Computed values

Formula	Symmetry	System	Theory	Remark	Result
Sc3HfPt12	P4/mmm	V_Sc× (site 1 of 2), supercell of 32 atoms	rMS-RPBEl	-	density of electronic states g(E) within roughly 0.4 eV on either side of the Fermi level 0.639 states/eV per atom
Sr2FeO3	Immm	(010) face, 7.6-Å-thick slab	r2SCAN+rVV10	-	largest atomic spin magnetic moment 3.410 Bohr magnetons
TiVO4	P2_1/m	(010) face, 11.0-Å-thick slab	HSE06	-	mean NN distance 1.741 Å; slab thickness between the outermost nuclei 9.803 Å; shortest interatomic distance 1.650 Å
Sc2Ag3	I4/mmm	-	r²SCAN	-	bulk modulus 93 GPa
gunningite (H2ZnSO5)	-	V_H×, 36-atom cell, chemical potentials of the pure elements	r2SCAN+D4	doubtful: it includes the strain energy of another functional's geometry	defect formation energy 3.30 eV
Fe2Co2Ge	R-3m	-	r²SCAN	-	density of electronic states g(E) within roughly 0.2 eV on either side of the Fermi level 0.473 states/eV per atom; spin polarization near the Fermi level -27.85 %; largest atomic spin magnetic moment 2.877 Bohr magnetons
PbCdSn2Se4	P-1	Al_Pb, on 1 of 4 sublattice sites	HSE06	-	theoretical max. energy gap near E_F 0.974 eV; theoretical energy separation between the highest filled and lowest empty states 0.000 eV
RbNa2AcI6	R3	-	r²SCAN	-	theoretical max. energy gap near E_F 4.492 eV; theoretical energy separation between the highest filled and lowest empty states 4.492 eV
Ru2Si	-	thin (010)-oriented layer, thickness ≈ 8 Å, W substituted for the outermost Ru	HSE12	-	theoretical band gap E_g 0.00 eV
tungsten digermanide	I4/mmm	Sn_W, on 1 of 9 sublattice sites	r²SCAN	-	density of electronic states g(E) within roughly 0.4 eV on either side of the Fermi level 0.289 states/eV per atom
CoPdAu2In	P3m1	-	PBEsol	-	density of electronic states g(E) within roughly 0.4 eV on either side of the Fermi level 0.948 states/eV per atom; largest atomic spin magnetic moment 1.887 Bohr magnetons
GeSi7	Pmn2_1	In_Ge, on 1 of 4 sublattice sites	MS-B86bl	doubtful	substitution energy 1.50 eV
ScZrIrAg	F-43m	(110) face, 7.0-Å-thick slab	PBEsol	-	work function φ 3.91 eV
Cu3SbSe4	I-42m	Ca_Sb, on 1 of 4 sublattice sites	PBEsol	-	density of electronic states g(E) within roughly 0.4 eV on either side of the Fermi level 0.522 states/eV per atom
CsKTl2Se4	I422	-	r²SCAN	-	average electron effective mass 0.38 m_e
TiFe2Zn20	Fd-3m	-	r²SCAN	-	bulk modulus 114 GPa
fcc Fe	Fm-3m	Al substituting for Fe, 1 in 27	PBEsol+DMFT	-	largest screened d-shell local moment in the paramagnetic phase 1.678 Bohr magnetons; max. instantaneous d moment 2.365 Bohr magnetons
zinc diarsenide	P4_32_12	(001) face, 9.7-Å-thick slab	HISS	-	valence band maximum below the vacuum level 5.32 eV
Na2PdS2	Cmc2_1	Se_S (5-fold site), on 1 of 20 sublattice sites	HSE06	-	substitution energy 0.11 eV
YNiCuSi2	I-4m2	(100) face, 7.9-Å-thick slab	HSE06	-	theoretical band gap E_g 0.00 eV
MoCoGa	F-43m	(110) surface, 5.9 Å film	MACE-MPA-0 (machine-learned potential)	-	surface energy per unit area 1.98 J/m²
TaNb2VN4	P-6m2	(11-20) surface, 5.8 Å film	PBEsol	doubtful	density of electronic states g(E) within roughly 0.2 eV on either side of the Fermi level 0.557 states/eV per atom
Y5SiSe5	P-1	-	PBEsol	doubtful: it relaxed to a cell whose proportions differ from the given one's by over 8%	density of electronic states g(E) within roughly 0.4 eV on either side of the Fermi level 0.206 states/eV per atom
In6AlP5Sb2	R3m	S substituting for P (site 2 of 5), 20% S	PBE0-1/3	doubtful: the moment doesn't fit the electron count, so bands are partly filled on this k-mesh	theoretical energy separation between the highest filled and lowest empty states 0.000 eV; total spin magnetic moment of the cell 0.778 Bohr magnetons; largest atomic spin magnetic moment 0.160 Bohr magnetons